Q: What does r²SCAN+rVV10 give for monoclinic Y3RuBr3 in No. 11?
A: The nearest neighbours (Y–Ru) is 2.67 Å and the nearest neighbours (Y–Br) is 2.89 Å.

Q: What does r²SCAN+U give for monoclinic Li2CuHgF6 in No. 14?
A: The nearest neighbours (Li–F) is 1.88 Å, the nearest neighbours (Cu–F) is 1.90 Å and the nearest neighbours (Hg–F) is 2.25 Å.

Task: estimate the r²SCAN+rVV10 result for hexagonal antiperovskite LiBa3N.
Answer: nearest neighbours (Ba–N) 2.70 Å and nearest neighbours (Li–Ba) 4.12 Å

Task: estimate the DFT (r2SCAN) result for orthorhombic BaLaNi2Ge4 in No. 38.
Answer: nearest neighbours (Ni–Ge) 2.33 Å, nearest neighbours (La–Ge) 3.19 Å and nearest neighbours (Ba–Ge) 3.30 Å

Task: estimate the DFT (r2SCAN) result for monoclinic Sc2IrSi in No. 11.
Answer: nearest neighbours (Ir–Si) 2.60 Å and nearest neighbours (Sc–Ir) 2.68 Å

Task: estimate the DFT (r2SCAN) result for orthorhombic Mg8Au2Ga3 in No. 65.
Answer: nearest neighbours (Mg–Au) 2.72 Å and nearest neighbours (Mg–Ga) 2.83 Å

Q: What does DFT (r2SCAN) give for orthorhombic LaCu4Ga in No. 65?
A: The nearest neighbours (Cu–Cu) is 2.56 Å, the nearest neighbours (Cu–Ga) is 2.57 Å and the nearest neighbours (La–Cu) is 2.95 Å.

Q: What does DFT (r2SCAN) give for NdAl2Ge2 in P-3m1?
A: The nearest neighbours (Al–Ge) is 2.54 Å and the nearest neighbours (Nd–Ge) is 3.08 Å.

Q: What does DFT (r2SCAN) give for Zr6Zn23B in Fm-3m?
A: The nearest neighbours (Zr–B) is 2.39 Å and the nearest neighbours (Zn–Zn) is 2.49 Å.

Task: estimate the DFT (r2SCAN) result for trigonal Y2CuAgGa2 in No. 156.
Answer: nearest neighbours (Cu–Ga) 2.57 Å, nearest neighbours (Ag–Ga) 2.58 Å, nearest neighbours (Y–Ga) 3.02 Å and nearest neighbours (Y–Cu) 3.07 Å

Q: What does r²SCAN+U give for trigonal MnPtGeO6 in No. 163?
A: The nearest neighbours (Ge–O) is 1.89 Å, the nearest neighbours (Mn–O) is 1.95 Å and the nearest neighbours (Pt–O) is 1.99 Å.

Task: estimate the r²SCAN+rVV10 result for cubic CoHf6Br15 in No. 229.
Answer: nearest neighbours (Co–Hf) 2.44 Å and nearest neighbours (Hf–Br) 2.66 Å

Task: estimate the DFT (r2SCAN) result for monoclinic CaY2ScS4 in No. 10.
Answer: nearest neighbours (Sc–S) 2.68 Å, nearest neighbours (Y–S) 2.73 Å and nearest neighbours (Ca–S) 2.74 Å

Task: estimate the DFT (r2SCAN) result for monoclinic TlCaO2Cl in No. 11.
Answer: nearest neighbours (Tl–O) 2.04 Å, nearest neighbours (Ca–O) 2.30 Å and nearest neighbours (Tl–Cl) 2.78 Å

Q: What does r²SCAN+rVV10 give for orthorhombic KUTiTe5 in No. 51?
A: The nearest neighbours (Ti–Te) is 2.77 Å, the nearest neighbours (Te–Te) is 3.06 Å, the nearest neighbours (U–Te) is 3.08 Å and the nearest neighbours (K–Te) is 3.79 Å.

Task: estimate the DFT (r2SCAN) result for orthorhombic Ca11Cu4In9 in No. 65.
Answer: nearest neighbours (Ca–Cu) 2.90 Å, nearest neighbours (Cu–In) 2.92 Å and nearest neighbours (Ca–In) 3.22 Å

Task: estimate the r²SCAN+rVV10 result for rhombohedral Ba2AuZn in No. 160.
Answer: nearest neighbours (Au–Zn) 2.68 Å, nearest neighbours (Ba–Au) 3.40 Å and nearest neighbours (Ba–Zn) 3.40 Å

Task: estimate the DFT (r2SCAN) result for orthorhombic Sr2Pt5Si4 in No. 69.
Answer: nearest neighbours (Pt–Si) 2.45 Å and nearest neighbours (Sr–Si) 3.26 Å

Task: estimate the r²SCAN+rVV10 result for orthorhombic Tl3ICl2 in No. 71.
Answer: nearest neighbours (Tl–Cl) 3.14 Å and nearest neighbours (Tl–I) 3.32 Å

Q: What does DFT (r2SCAN) give for orthorhombic La3Ru2Ge7 in No. 65?
A: The nearest neighbours (Ru–Ge) is 2.44 Å and the nearest neighbours (La–Ge) is 3.13 Å.

Task: estimate the r²SCAN+rVV10 result for triclinic C14H14O4 in No. 2.
Answer: nearest neighbours (H–O) 0.98 Å, nearest neighbours (C–H) 1.08 Å, nearest neighbours (C–O) 1.27 Å and nearest neighbours (C–C) 1.37 Å

Q: What does DFT (r2SCAN) give for rhombohedral BaSc2O(BO3)2 in No. 155?
A: The nearest neighbours (B–O) is 1.37 Å, the nearest neighbours (Sc–O) is 1.89 Å and the nearest neighbours (Ba–O) is 2.76 Å.

Q: What does r²SCAN+U give for CuSn(PO4)2 in P21/m?
A: The nearest neighbours (P–O) is 1.50 Å, the nearest neighbours (Cu–O) is 1.89 Å and the nearest neighbours (Sn–O) is 2.01 Å.

Task: estimate the DFT (r2SCAN) result for cubic RhPtCuIn in No. 216.
Answer: nearest neighbours (Pt–Cu) 2.69 Å, nearest neighbours (Rh–Cu) 2.69 Å and nearest neighbours (Rh–In) 2.69 Å

Task: estimate the DFT (r2SCAN) result for cubic SrMgZn4 in No. 216.
Answer: nearest neighbours (Zn–Zn) 2.73 Å, nearest neighbours (Mg–Zn) 3.21 Å and nearest neighbours (Sr–Zn) 3.21 Å

Task: estimate the DFT (r2SCAN) result for orthorhombic BaAgScS3 in No. 62.
Answer: nearest neighbours (Ag–S) 2.50 Å, nearest neighbours (Sc–S) 2.55 Å and nearest neighbours (Ba–S) 3.13 Å

Task: estimate the r²SCAN+U+rVV10 result for monoclinic Fe2ZrI8 in No. 12.
Answer: nearest neighbours (Fe–I) 2.63 Å and nearest neighbours (Zr–I) 2.80 Å

Task: estimate the DFT (r2SCAN) result for tetragonal La2Pd3AuZn4 in No. 115.
Answer: nearest neighbours (Pd–Zn) 2.50 Å, nearest neighbours (Au–Zn) 2.57 Å and nearest neighbours (La–Zn) 3.31 Å

Task: estimate the r²SCAN+rVV10 result for tetragonal Ba2CdTe2F2 in No. 115.
Answer: nearest neighbours (Ba–F) 2.65 Å and nearest neighbours (Cd–Te) 2.84 Å

Q: What does DFT (r2SCAN) give for rhombohedral Zn3B7O13F in No. 161?
A: The nearest neighbours (B–O) is 1.37 Å, the nearest neighbours (Zn–O) is 2.02 Å and the nearest neighbours (Zn–F) is 2.13 Å.

Task: estimate the DFT (r2SCAN) result for trigonal Ti6Nb2Mo in No. 164.
Answer: nearest neighbours (Ti–Mo) 2.76 Å, nearest neighbours (Ti–Ti) 2.77 Å and nearest neighbours (Nb–Nb) 2.80 Å

Task: estimate the DFT (r2SCAN) result for monoclinic CsSeO2Cl in No. 11.
Answer: nearest neighbours (Se–O) 1.64 Å, nearest neighbours (Se–Cl) 2.53 Å and nearest neighbours (Cs–O) 3.20 Å